formula	space group	system	theory	remark	result
monoclinic zirconium disilicide (ZrSi2)	C2/c	Li_Si (next to 4 Si and 4 Zr), 1 out of 20	DFT (r2SCAN)	-	density of states within about 0.4 eV of the Fermi energy 0.226 states/eV per atom
trigonal Pt5Se8Te2	P-3m1	-	GFN1-xTB (tight binding)	-	density of states within about 0.4 eV of the Fermi energy 0.346 states/eV per atom
tetragonal MgPd4Zn3	P4/mmm	Pb_Mg, with 25% lead	DFT-PBEsol	-	density of states within about 0.4 eV of the Fermi energy 0.251 states/eV per atom
tetragonal MoPt3	P4/mmm	Pt_Mo^{0}, 36 atoms/cell	OFR2	-	density of states within about 0.4 eV of the Fermi energy 0.841 states/eV per atom
rhombohedral Ca3PtZn8	R-3m	-	hybrid DFT (HSE06)	-	density of states within about 0.4 eV of the Fermi energy 0.352 states/eV per atom
monoclinic Sc6P3Sb2Bi	C2/m	-	LDA (VWN)	-	density of states within about 0.4 eV of the Fermi energy 0.316 states/eV per atom
NbVS5	P21/m	-	DFT (LDA)	-	density of states within about 0.4 eV of the Fermi energy 0.419 states/eV per atom
Pd3Pt2NiGe3	Pm	Zn substituting for Pt (4-fold site), 1 in 8	hybrid DFT (HSE06)	-	density of states within about 0.4 eV of the Fermi energy 0.149 states/eV per atom
trigonal ZrTa3V8	P3m1	-	DFT (r2SCAN)	-	density of states within about 0.4 eV of the Fermi energy 1.168 states/eV per atom
monoclinic TaW2MoSe8	Cm	-	HSE06+D3(BJ)	-	density of states within about 0.4 eV of the Fermi energy 0.189 states/eV per atom
monoclinic HfVS2Se2	Cm	Hf_i^{0}, 36 atoms/cell	r²SCAN+D3(BJ)	-	density of states within about 0.4 eV of the Fermi energy 0.326 states/eV per atom; spin polarisation of the electronic states near the Fermi level 88.98 %; total spin moment m_s of the cell 10.01 μB; maximum local spin moment 1.733 μB
monoclinic Cu4Zn8Sn	C2/m	-	hybrid DFT (HSE06)	-	density of states within about 0.4 eV of the Fermi energy 0.251 states/eV per atom
PdCu	R-3m	-	r²SCAN+rVV10	-	density of states within about 0.4 eV of the Fermi energy 0.508 states/eV per atom
Sc2IrInO8	Cmmm	neutral Ir-on-Sc antisite, 24-atom cell	HSEsol	-	density of states within about 0.4 eV of the Fermi energy 0.230 states/eV per atom
rhombohedral La8SbP3Te4	R-3m	-	mBEEF	-	density of states within about 0.4 eV of the Fermi energy 0.445 states/eV per atom
monoclinic Sn6Ge3Si	Cm	V_Sn^{0} (site 2 of 6), 30 atoms/cell	HSEsol	-	density of states within about 0.4 eV of the Fermi energy 0.214 states/eV per atom
cubic Hf3Zn3N	Fd-3m	Co_Zn (12-fold site), 1 out of 12	hybrid DFT (HSE06)	-	density of states within about 0.4 eV of the Fermi energy 0.458 states/eV per atom
tetragonal Cu6InO8	I4/mmm	-	DFT (r2SCAN)	-	density of states within about 0.4 eV of the Fermi energy 0.434 states/eV per atom
tetragonal Pd12In3Sb	P4/mmm	Sb_In^{0} (site 1 of 2), 32 atoms/cell	hybrid DFT (HSE06)	-	density of states within about 0.4 eV of the Fermi energy 0.329 states/eV per atom
tetragonal RbMnSe2	I-4m2	-	DFT (LDA)	-	density of states within about 0.4 eV of the Fermi energy 0.455 states/eV per atom; spin polarisation of the electronic states near the Fermi level 98.37 %; maximum local spin moment 4.053 μB
hexagonal Mg2Cu3P	P63/mmc	Cd_Mg, 1 out of 12	DFT-PBEsol	-	density of states within about 0.4 eV of the Fermi energy 0.237 states/eV per atom
monoclinic W3MoC2	P2/m	H_i^{0}, 36 atoms/cell	DFT-PBEsol	-	density of states within about 0.4 eV of the Fermi energy 0.501 states/eV per atom
tetragonal PdAuCu4Al6	I4/mmm	-	DFT (LDA)	doubtful	density of states within about 0.4 eV of the Fermi energy 0.234 states/eV per atom
L12 Au3Cu	-	substitutional vanadium on the Au site, 1 out of 24	r²SCAN+rVV10	-	density of states within about 0.4 eV of the Fermi energy 0.350 states/eV per atom; spin polarisation of the electronic states near the Fermi level 16.99 %; maximum local spin moment 2.570 μB
orthorhombic Mg4NiZn	Fmmm	Au_Zn, 1 out of 4	optB88-vdW	-	density of states within about 0.4 eV of the Fermi energy 0.413 states/eV per atom
orthorhombic Ta3NbCo8	Imm2	-	DFT-PBEsol	-	density of states within about 0.4 eV of the Fermi energy 1.435 states/eV per atom; spin polarisation of the electronic states near the Fermi level -2.05 %; maximum local spin moment 0.115 μB; energy relative to the composition-weighted average of TaCo2 and NbCo2 in their P63/mmc forms -0.072 meV/atom
monoclinic Ni5As	C2/m	Sb_As, 1 out of 6	N12	-	density of states within about 0.4 eV of the Fermi energy 1.291 states/eV per atom
orthorhombic InAlAs2	Amm2	Al_As^{0} (next to 1 Al, 1 As and 2 In), 48 atoms/cell	DFT-PBEsol	-	density of states within about 0.4 eV of the Fermi energy 0.299 states/eV per atom
tetragonal cobalt monotelluride (CoTe)	P4/nmm	Br_Te, 1 out of 16	rVV10	-	density of states within about 0.4 eV of the Fermi energy 1.073 states/eV per atom
rhombohedral Mo2Mn3Fe	R-3m	-	MGGAC	doubtful: the average over energy may be far from the value at the Fermi level itself, and can even change the other way	density of states within about 0.4 eV of the Fermi energy 1.043 states/eV per atom
2H-niobium(IV) sulfide	-	Ni_Nb, 1 out of 8	rVV10	doubtful: the cells may differ in a second way, such as a distortion that only some of them made, so their differences needn't come from the stated change	density of states within about 0.4 eV of the Fermi energy 0.587 states/eV per atom
hexagonal MoRu5	P-6m2	W_Mo, with 25% tungsten	DFT (r2SCAN)	-	density of states within about 0.4 eV of the Fermi energy 0.872 states/eV per atom